Formula	Symmetry	Case	Theory	Cleaving energy [J/m²]
scandium oxyiodide	C2/m	2D slab, 1 layer	HSE06+D3	0.2
Hf3VS4Se4	Pm	sheet, 1 layer	r2SCAN+D3(BJ)	0.4